tetragonal Cr2As (#129); r²SCAN-L; DOS within ~0.4 eV of E_F 1.179 states/eV per atom; spin polarization near the Fermi level 41.66 %; maximum atom-resolved spin moment 3.323 μB [measured: ordered moment 0.4 μB (Cu2Sb type, for Cr, M(I) site)]
ZrTa2AlC2 (P63/mmc), Hf substituting for Zr, 1 in 8; PBEsol; DOS within ~0.4 eV of E_F 0.283 states/eV per atom
CaCuAs (I41md), neutral Cu-on-As antisite, 30-atom cell; HSE06; DOS within ~0.4 eV of E_F 0.257 states/eV per atom
tetragonal YbFe4Ge2 (#136); HSE03; DOS within ~0.4 eV of E_F 0.605 states/eV per atom; spin polarization near the Fermi level -35.58 %; maximum atom-resolved spin moment 2.835 μB